formula & symmetry & functional & result \\
\hline
trigonal LiVMoF₆ & #163 & r2SCAN+U & Curie temp. 4.6 K; mean-field ordering temperature 6.4 K; θ_CW 6.4 K; width of the magnon spectrum 2.3 meV; spin wave stiffness D 2.6 meV Å²; exchange stiffness constant A_ex 0.06 pJ/m \\
tetragonal Hf₂Ni₂Ir₄B & #139 & r2SCAN & absorption cross section per unit volume of a small sphere in water from 400 to 700 nm 8.5 μm²/μm³; absorption cross section per unit volume of a small sphere in water from 700 to 1350 nm 3.8 μm²/μm³ \\
rhombohedral CaHfAsP & #160 & r2SCAN & first-neighbor distance r(Hf–P) 2.66 Å; first-neighbor distance r(Hf–As) 2.73 Å; first-neighbor distance r(Ca–P) 2.89 Å \\
triclinic C₁₆H₁₁BrO₂ & #2 & r2SCAN+SOC & SOC-induced valence-band spin splitting 0.00 meV; valence-band spin-splitting coefficient α 0.00 eV Å; conduction-electron spin splitting 0.00 meV; conduction band spin splitting parameter α_c 0.00 eV Å \\